Calculated properties

4H-SiC, molybdenum substituting for silicon (Mo$_\text{Si}$), 4H polytype, charge -1, spin 3/2, on the quasi-cubic site of Si, about Cs symmetry, nucleus: Si with 4 C at 1.83 to 1.89 Å, 3.12 Å from the atom with the most spin, mean of 2 alike by DD-PBE0 on HSE06 geometries (remark: the isotropic part lacks core polarization) -> isotropic ²⁹Si hyperfine coupling a -13.4 MHz, axial ²⁹Si hyperfine coupling b (A∥ = a + 2b) -0.89 MHz